PET-OMAD-S (machine-learned potential) run on TiSnS4 [Imma, orthorhombic] finished: shear modulus (Hill average) = 26.80 GPa, Young's modulus (Hill average) = 66.17 GPa, Poisson's ratio (Hill average) = 0.234, longitudinal speed of sound in a polycrystal = 4.464 km/s, transverse speed of sound in a polycrystal = 2.630 km/s, elastic Debye temperature = 314.2 K
CHGNet 0.3.0 (machine-learned potential) run on Al3InP4 [P-43m, cubic] finished: shear modulus (Hill average) = 13.77 GPa, Young's modulus (Hill average) = 38.69 GPa, energy of mixing from InP and AlP in the F-43m structure = -25.51 meV/atom, Poisson's ratio (Hill average) = 0.405, Vickers hardness (empirical estimate) = 2.079 GPa, longitudinal speed of sound in a polycrystal = 5.341 km/s
PET-OMat-S+D3(BJ) (machine-learned potential) run on Al6P2As3Sb [Cm, monoclinic] finished: shear modulus (Hill average) = 38.40 GPa, Young's modulus (Hill average) = 98.13 GPa, Poisson's ratio (Hill average) = 0.278, Vickers hardness (empirical estimate) = 5.799 GPa, longitudinal speed of sound in a polycrystal = 6.005 km/s, transverse speed of sound in a polycrystal = 3.332 km/s
PET-OMat-S (machine-learned potential) run on Mn2FeGe [Ama2, orthorhombic] finished: shear modulus (Hill average) = 70.71 GPa, Young's modulus (Hill average) = 179.0 GPa, Poisson's ratio (Hill average) = 0.265, longitudinal speed of sound in a polycrystal = 5.202 km/s, transverse speed of sound in a polycrystal = 2.940 km/s, elastic Debye temperature = 424.1 K
PBEsol run on Si3Ge [P-4m2, tetragonal] finished: shear modulus (Hill average) = 58.42 GPa, Young's modulus (Hill average) = 143.4 GPa, energy of mixing from Si and Ge in the Fd-3m structure = 14.03 meV/atom, Poisson's ratio (Hill average) = 0.228, longitudinal speed of sound in a polycrystal = 7.266 km/s, transverse speed of sound in a polycrystal = 4.316 km/s
WC run on zinc-blende SiGe [F-43m, cubic] finished: shear modulus (Hill average) = 57.67 GPa, Young's modulus (Hill average) = 140.1 GPa, energy of mixing from Si and Ge in the Fd-3m structure = 20.38 meV/atom, Poisson's ratio (Hill average) = 0.215, longitudinal speed of sound in a polycrystal = 6.424 km/s, transverse speed of sound in a polycrystal = 3.871 km/s
SevenNet-0 (machine-learned potential) run on ScVGe4 [F222, orthorhombic] finished: shear modulus (Hill average) = 33.59 GPa, Young's modulus (Hill average) = 91.07 GPa
PET-MAD-S 1.6 (machine-learned potential) run on SnF2 (tin difluoride) [Fm-3m, cubic] finished: shear modulus (Hill average) = 21.64 GPa, Young's modulus (Hill average) = 59.67 GPa, elastic constant C11 = 115.5 GPa, elastic constant C12 = 65.43 GPa, elastic constant C44 = 19.63 GPa, Poisson's ratio (Hill average) = 0.379; vs measured: SnF2 (monoclinic, C2/c): shear modulus = 12.06 GPa (single crystal, 293 K, Hill average of single-crystal constants, ultrasonic pulse), Poisson's ratio = 0.216 (single crystal, 293 K, Hill average of single-crystal constants, ultrasonic pulse)
PET-MAD-S 1.6 (machine-learned potential) run on In2AlGaAs3Sb [Pmm2] finished: shear modulus (Hill average) = 30.00 GPa, Young's modulus (Hill average) = 76.50 GPa, highest zone-centre vibration of the computed cell = 334.0 cm⁻¹, energy of mixing from In2Ga2As3Sb and In2Al2As3Sb in the Pmm2 structure = -9.924 meV/atom, Poisson's ratio (Hill average) = 0.275, Vickers hardness (empirical estimate) = 4.530 GPa
PET-OMat-S (machine-learned potential) run on Al3GaAs4 [Pm-3m, cubic] finished: shear modulus (Hill average) = 36.88 GPa, Young's modulus (Hill average) = 95.97 GPa, energy of mixing from AlAs and GaAs in the Fm-3m structure = 3.904 meV/atom, Poisson's ratio (Hill average) = 0.301, longitudinal speed of sound in a polycrystal = 5.115 km/s, transverse speed of sound in a polycrystal = 2.729 km/s
Stillinger-Weber (force field) run on Zn3CdTe2Se2 [Fmm2, orthorhombic] finished: shear modulus (Hill average) = 28.71 GPa, Young's modulus (Hill average) = 74.97 GPa, highest zone-centre vibration of the computed cell = 307.0 cm⁻¹, energy of mixing from Cd2TeSe and Zn2TeSe in the P-4m2 structure = 7.150 meV/atom, Poisson's ratio (Hill average) = 0.305, longitudinal speed of sound in a polycrystal = 4.285 km/s
PET-OMAD-S+D3(BJ) (machine-learned potential) run on In3Se2S [Cm, monoclinic] finished: shear modulus (Hill average) = 18.78 GPa, Young's modulus (Hill average) = 47.83 GPa, Poisson's ratio (Hill average) = 0.274